Calculated properties

Q: What does r²SCAN+rVV10 give for InZrN2 (P4/mmm) (on the lattice of YZrN2)?
A: The calculated bandgap is 0.00 eV.

Task: estimate the HSE06 result for ordered Cd0.2Hg0.6Mg0.2Te (R3m) (under 1.5 GPa pressure).
Answer: calculated bandgap 0.63 eV

Task: estimate the r2SCAN result for MgCd2Sn2Se5 (R3m) (R3m ordering, 30% unlike pairs).
Answer: calculated bandgap 0.00 eV

Task: estimate the DD-RSH-CAM result for Bi2Si3O9 (P63/m) (at 2 GPa).
Answer: calculated bandgap 6.39 eV

Q: What does optPBE-vdW give for Hf2Ga3 (Cmcm)?
A: The calculated bandgap is 0.00 eV.

Q: What does HSE06 give for CaMnRuSi2 (I-4m2) (parallel spins)?
A: The calculated bandgap is 0.00 eV.

Task: estimate the LDA result for a nanosheet of CoCrS2Br2 (+2% uniaxial strain along the shortest lattice vector, other dimensions fixed) (remark: doubtful: the gap is so narrow that the bands may be crossed or inverted).
Answer: calculated bandgap 0.04 eV

Q: What does PBE0 give for Zn3SeTe2 (C222) (ε_biax = +1.5% in the (001) plane, all other strains zero)?
A: The calculated bandgap is 1.58 eV.

Task: estimate the TPSS result for CoPt3GeSi3 (Pm) (ε_biax = -2.4% in the (010) plane, all other strains zero).
Answer: calculated bandgap 0.00 eV

Task: estimate the r2SCAN result for Ti3Fe4Sn (P4/mmm).
Answer: calculated bandgap 0.00 eV

Q: What does evGW0@r²SCAN give for Ga4B3As7 (R3m)?
A: The calculated bandgap is 1.06 eV.

Task: estimate the PBEsol result for Ba3SnBr2 (Immm).
Answer: calculated bandgap 0.00 eV

Q: What does r2SCAN give for ZrPtS4 (I4_1md)?
A: The calculated bandgap is 0.00 eV.

Q: What does r²SCAN+rVV10 give for Lu4NO3 (Pm-3m)?
A: The calculated bandgap is 0.00 eV.

Task: estimate the LDA result for SeS (P1) (under 6 GPa pressure).
Answer: calculated bandgap 0.87 eV

Task: estimate the r2SCAN result for Ba3Sc4O9 (R-3).
Answer: calculated bandgap 4.12 eV

Q: What does PBEsol give for V2W2Mo3 (C2/m) ((001) in-plane biaxial strain of -2.25%)?
A: The calculated bandgap is 0.00 eV.

Task: estimate the SCAN result for 6H-SiC.
Answer: calculated bandgap 2.39 eV
When it is measured, the band gap is 2.9 eV (6H, 300 K, indirect).

Task: estimate the HSE06 result for Na2GeBr3Cl2I (Cm).
Answer: calculated bandgap 1.95 eV

Task: estimate the HSE06 result for MnP-type MoAs (Pnma) (+1.5% uniaxial strain along [010]).
Answer: calculated bandgap 0.00 eV

Task: estimate the PBEsol result for tetragonal SrHfO3 (uniaxial strain ∥ [110]: +1.5%, transverse dimensions constant).
Answer: calculated bandgap 3.99 eV
In experiments on unstrained SrHfO3 (cubic perovskite, Pm-3m), the band gap is 6.1 eV.

Q: What does HSE06 give for WO3 (Pbcn)?
A: The calculated bandgap is 2.78 eV.
In experiments on WO3 (monoclinic, P21/c), the band gap is 2.8 eV.

Q: What does HSE06 give for CoNi3 (P4/nmm) (remark: doubtful: the cell isn't fully relaxed)?
A: The calculated bandgap is 0.00 eV.

Q: What does OFR2 give for Ti2Ni3Si4 (P-3m1)?
A: The calculated bandgap is 0.00 eV.